Calculated properties

Compound; Space group; Functional; Spin-orbit-induced spin splitting in the valence band [meV]; Linear-in-k valence-band spin-splitting parameter [eV Å]; CB spin splitting [meV]; CB spin-splitting coefficient α [eV Å]
LaSBr; P2_1/c, #14; r²SCAN+SOC; 0.00; 0.00; 0.00; 0.00
C12H8N4S4Zn; C2/c, #15; r²SCAN+SOC; 0.00; 0.00; 0.00; 0.00